When Cr2MnGeN (space group Pmm2) is calculated with r²SCAN, the C11 is 220 GPa, the C12 is 50.0 GPa, the C13 is 44.4 GPa, the C22 is 223 GPa, the C23 is 65.5 GPa and the C33 is 228 GPa.